Computed values

Compound, Symmetry, System, Method, Remark, Energy of formation [eV per atom]
PbRu₂HfO₆, "P4/mmm, #123", -, BLYP, doubtful: it includes the strain energy of another functional's geometry, -1.24
YSc₂GaN₄, "C2/m, #12", -, PET-OMAD-S (machine-learned potential), -, -1.47
GaAl2N3, P3m1, -, PET-MAD-S 1.6 (machine-learned potential), -, -1.32
GdIr₃Ga₇, "R3̄c, #167", -, PBE+U, -, -0.52
ZrSSe, -, two-dimensional (2D) nanosheet, GGA-PBE, -, -1.46
IrAl₃, "C2/m, #12", -, GGA-PBEsol, -, -0.47
VRuSi, "P6̄2m, #189", -, vdW-DF-C09, doubtful: it includes the strain energy of another functional's geometry, -0.45
TiPtSi₄, "Amm2, #38", -, rSCAN, doubtful: it includes the strain energy of another functional's geometry, -0.14
CdMg₄S₃Se₂, "R3m, #160", -, r²SCAN, -, -1.42
YSc₂InN₄, "I4/mmm, #139", -, PET-MAD-S 1.6 (machine-learned potential), -, -1.54
delafossite AuAlO₂, "R3̄m, #166", -, GGA-PBE, -, -1.58
AgIn₄, "I4/mmm, #139", -, PET-OMat-S (machine-learned potential), doubtful: it relaxed to a cell whose proportions differ from the given one's by over 8%, 0.00